Calculated properties

formula, space group, system, theory, remark, result
amorphous Ga-Zn oxide (Ga:Zn = 1:2), -, "O atom (bonded to 3 Zn at 1.85 to 1.89 Å), defect-free, quenched sample 7", LAK on r2SCAN geometries, such values missed their lab check; a learned potential made the glass, oxygen-17 quadrupolar coupling C_Q 3.63 MHz
amorphous In-Ga-Zn oxide (In:Ga:Zn = 3:1:1), -, "O atom (of a hydroxyl; neighbours Zn at 1.91 Å (which has 5 O), In at 2.15 Å (6 O), In at 2.59 Å (6 O); H at 0.999 Å; 1.0 Å from the defect) at interstitial H (charge -1; as a hydroxyl; nearest metals Zn at 2.3 Å, In at 2.4 Å, In at 2.5 Å, In at 3.0 Å and In at 3.2 Å)", r2SCAN meta-GGA, "such values missed their lab check; a learned potential made the glass; it may ionize in a larger cell; metals trap two of the electrons, and in HSE06 such forms are almost never as stable as charge +1; the sign means little, as η is near 1", oxygen-17 quadrupolar coupling C_Q -4.12 MHz; quadrupolar asymmetry parameter ηQ 0.97
amorphous 2:3:1 indium-gallium-zinc oxide, -, "O atom (bonded to 1 In, 2 Ga and 1 Zn at 1.91 to 2.15 Å), non-defective cell, melt-quench realization 5", LAK on r2SCAN geometries, such values missed their lab check; a learned potential made the glass, oxygen-17 quadrupolar coupling C_Q -2.20 MHz
luzonite-type Ga₃AlAs₄, -, "Ge_Al, alloy with an ordered atomic arrangement", r2SCAN with HSE06 band edges, this method missed its lab check, most positive thermodynamically stable charge state 1 e; lowest stable charge state q 0.00 e
Al3Sc, Pm-3m, "L12 structure, in tension along [221], other stresses relaxed", r2SCAN meta-GGA, -, energy relative to the unstrained structure at 1% tensile strain 1.0 meV per atom; energy relative to the unstrained structure at 2.5% tensile strain 6.1 meV per atom; energy relative to the unstrained structure at 5% tensile strain 22.5 meV per atom; energy relative to the unstrained structure at 7.5% tensile strain 46.1 meV per atom; energy relative to the unstrained structure at 10% tensile strain 73.4 meV per atom; energy relative to the unstrained structure at 12.5% tensile strain 102.1 meV per atom
Co, Fm-3m, "free-standing 1.1 nm thick (110) film, 9 atomic layers", r2SCAN on rescaled PBEsol geometries, a lower magnetic state may have been missed, "g(EF), electronic density of states per atom at the Fermi level 0.813 states/(eV atom)"
TiAl₃, I4/mmm, "one He atom captured by the Ti monovacancy, He coordination: 12 Al, includes vacancy creation, reference states: gaseous He, pure element for removed Ti", r2SCAN+rVV10 on rescaled r2SCAN geometries, not checked against measurements, E_sol (no ZPE) 3.72 eV; energy of solution corrected for zero-point vibrations using r2SCAN frequencies 3.80 eV
a 5-atom Mn cluster on bare β-Si3N4(0001), -, unreacted with the surface, r2SCAN+rVV10, "this method missed its lab check; an atom lies within the surface; the surface is metastable, as it has a lower form", "heaped or upright form energy, taken relative to the flat-lying form 1.49 eV"
3C-SiC, F4̄3m, "silicon-site vanadium, 3C polytype, charge -1, spin 1, about Td symmetry, nucleus: Si with 4 C at 1.85 to 1.90 Å, 3.09 Å from the atom with the most spin, mean of 12 alike", r2SCAN on HSE06 geometries, the isotropic part lacks core polarization, isotropic part of the ²⁹Si hyperfine tensor -17.1 MHz; anisotropic part b of the silicon-29 hyperfine interaction (where A∥ = a + 2b) -0.78 MHz
reaction Ru(EtCp)* → Ru(cyclo[C(CHCH3)CHCHCHCH])* + H* on Ru(10-11), -, -, harmonic transition-state theory on RPBE//rev-vdW-DF2, "an adsorbate's ring lies on the surface, and has nearly left its metal", "common logarithm of the rate constant of the back reaction in s⁻¹ per site, at 300 °C and unit coverages 7.4"
amorphous SiO₂ with a surface OH density of 4.1 nm⁻², -, "reaction O-H* + Si3H8 → O-SiH2(SiH3)* + SiH4 (first ligand exchange), slab area 1.45 nm² per cell", r2SCAN+rVV10, one patch of a glass that a learned potential made, "top of the slab's occupied states referenced to vacuum before the step -8.14 eV; lowest unoccupied orbital energy of the unreacted slab on the vacuum scale -1.94 eV; change in outward dipole moment per cell from the initial surface to the transition state -0.36 e Å; Hirshfeld charge Q_Hirsh (reacting O, TS) -0.19 e"
Mo(CH₃)F₅* → MoF₅* + CH₃* on Mo(111), -, -, RPBE//rev-vdW-DF2, this method puts whole depositions too far uphill, reaction energy with each species adsorbed separately -1.02 eV
Ti₂CN, I4₁/amd, "Os_C, alloy with an ordered atomic arrangement", PBEsol on r2SCAN geometries, not checked against measurements, solution energy of Os relative to bulk Os and diamond 7.88 eV
"transfer of one hydrogen atom from CH₃OH* to the surface, leaving CH₂OH*, on Rh(211) initially covered with 1.7 Cp rings/nm²", -, cell cross-section 1.78 nm^2, harmonic transition-state theory on r2SCAN+rVV10//rev-vdW-DF2, the same calculation in rev-vdW-DF2 missed its lab check on clean surfaces' barriers; the search may have missed a lower arrangement of the layer; any barrier to entering the layer is left out; the slab's lower magnetic state isn't used, "log10 of the reactive sticking coefficient at 300 °C, neglecting site blocking by the layer -0.2"
alpha-Al₂O₃, -, "C_O–Cl_O, charge 0, spin 1/2, about C1 symmetry, nucleus: Al with 3 O at 1.76 to 1.87 Å, 1 C at 1.97 Å and 1 Cl at 2.19 Å, 1.97 Å from the atom with the most spin", HSE06 hybrid DFT, the isotropic part lacks core polarization, ²⁷Al isotropic hyperfine coupling constant 37.7 MHz; b(²⁷Al) = (A∥ − A_iso)/2 5.02 MHz
WCl₅ + PH₃ → W(PH₂)Cl₄ + HCl (gas-phase protonolysis), -, -, ωB97M-V//ωB97X-D3(BJ), this method missed its lab check on activation energies; strong spin-orbit coupling is left out, activation enthalpy at 298 K relative to the separated reactants on the doublet surface 69.4 kJ mol⁻¹